Simulation summary

[r²SCAN] Li2Zn(CO3)2 [P-1]: magnetization M = 0.0 μ_B/atom
[r²SCAN] PbMo2O7 [Cmc21]: magnetization M = 0.0 μ_B/atom
[r²SCAN] PdF4 [I41md]: magnetization M = 0.0 μ_B/atom
[r²SCAN] Rb2SnI6 [P4/mnc]: magnetization M = 0.0 μ_B/atom
[r²SCAN] Ba2CaWH6 [Fm-3m]: magnetization M = 0.0 μ_B/atom
[r²SCAN] Ni2PdBe2 [I4/mmm]: magnetization M = 0.0 μ_B/atom
[r²SCAN] BaIrPH [P4/nmm]: magnetization M = 0.0 μ_B/atom
[r2SCAN+rVV10] Tl2AgI3 [R-3]: magnetization M = 0.0 μ_B/atom
[r²SCAN] Li7N2F [P-3m1]: magnetization M = 0.0 μ_B/atom
[r2SCAN+rVV10] Y2CuO4 [I4/mmm]: magnetization M = 0.0 μ_B/atom
[r2SCAN+U] alpha-CoSO4: magnetization M = 0.0 μ_B/atom
[r²SCAN] orthorhombic B6S: magnetization M = 0.0 μ_B/atom